Calculated properties

NbZn2Al3 (P4/mmm) by r²SCAN => DOS within ~0.2 eV of E_F 0.322 states/eV per atom, ħω_p (directional average) 6.060 eV, in-plane Drude plasma frequency 6.176 eV, ħω_p,c 5.821 eV, bulk resistivity × MFP, directional mean 11.82 10⁻¹⁶ Ω m², in-plane ρ_0 × λ (⊥ c) 11.14 10⁻¹⁶ Ω m²
tetragonal BCo₂Ga₂La (P4/mmm, tetragonal) by r²SCAN => DOS within ~0.2 eV of E_F 0.406 states/eV per atom, spin polarisation near the Fermi level 41.31 %, maximum site-projected spin moment 0.916 μB
trigonal Hf₂N₄VZr (P3m1, trigonal) by WC => DOS within ~0.2 eV of E_F 0.497 states/eV per atom
tetragonal RuTi₂Zn (P4/mmm, tetragonal) by vdW-DF3-opt1 => DOS within ~0.2 eV of E_F 0.456 states/eV per atom, average band velocity magnitude at E_F 3.040 10⁵ m/s
orthorhombic NbNiTa (Ima2, orthorhombic) by WC => DOS within ~0.2 eV of E_F 1.111 states/eV per atom
tetragonal AlAs₄NSb₄ (I4̄, tetragonal), uniaxial strain ∥ [110]: -0.5% by rSCAN => DOS within ~0.2 eV of E_F 0.078 states/eV per atom
orthorhombic GaLa₂Sn (Amm2, orthorhombic) by PBEsol => DOS within ~0.2 eV of E_F 1.014 states/eV per atom, average band velocity magnitude at E_F 2.373 10⁵ m/s, G_VRH 27.84 GPa, Hill-averaged Young's modulus 71.81 GPa, ħω_p (directional average) 2.709 eV, bulk resistivity × MFP, directional mean 19.64 10⁻¹⁶ Ω m²
orthorhombic CuLa₂Si (Pmmm, orthorhombic), lattice parameters set to La₂AgSi values by HSE06 => DOS within ~0.2 eV of E_F 0.552 states/eV per atom, average band velocity magnitude at E_F 4.207 10⁵ m/s
orthorhombic AlCuTa (Imma, orthorhombic) by LDA => DOS within ~0.2 eV of E_F 0.530 states/eV per atom
tetragonal CoIr₂Ta (I4̄m2, tetragonal) by PBEsol => DOS within ~0.2 eV of E_F 0.905 states/eV per atom, average band velocity magnitude at E_F 2.709 10⁵ m/s, G_VRH 162.4 GPa, Hill-averaged Young's modulus 416.5 GPa, elastic stiffness constant C11 473.1 GPa, elastic stiffness constant C12 261.7 GPa
2H-tantalum disulfide, uniaxial strain ∥ [11̄00]: -1.5% by r2SCAN+D3(BJ) => DOS within ~0.2 eV of E_F 0.743 states/eV per atom, strain energy 2.529 meV atom⁻¹, stress along the uniaxial loading direction (positive for tension) -2.821 GPa
rhombohedral AlO₃Ti (R3̄, rhombohedral), biaxially strained by -0.5% in the (0001) plane by PBEsol => DOS within ~0.2 eV of E_F 0.383 states/eV per atom, spin polarisation near the Fermi level 96.62 %, maximum site-projected spin moment 0.694 μB, strain energy 0.619 meV atom⁻¹, average in-plane stress (tensile positive) -2.178 GPa